Calculated properties

r2SCAN+rVV10 gives the reaction P=O + NH3 → P(NH2)-OH of one molecule with one P=O bond in borophosphosilicate glass with three B and two P to 14 Si (modelled as Si28B6P4O75) (at one 1.45 Å bond picked as typical, with the attacked P bonded to O at 1.45, O at 1.57, O at 1.57 and O at 1.60 Å, and the double bond's O to 1 P, before the molecule comes) (remark: the glass is a bond-switching model) a partial charge of the attacked phosphorus from Bader analysis of 3.74 e and a Bader charge of the double-bond O of -1.45 e.
r2SCAN+rVV10 gives the reaction P-O + H2 → P-H + H-O of one molecule with one P-O bond in Si32P4O74 model of phosphosilicate glass with one phosphorus atom per eight silicon atoms (at one 1.55 Å bond picked for a low transition state, with the attacked P bonded to 4 O, and the leaving O to 1 P and 1 Si at an angle of 147° to the bond, in the product) (remark: the glass is a bond-switching model) a partial charge of the attacked phosphorus from Bader analysis of 3.48 e, a Bader charge on the leaving O atom of -1.46 e, a QTAIM charge of the molecule's attacking H atom of -0.45 e and a q_Bader(transferred H) of 0.66 e.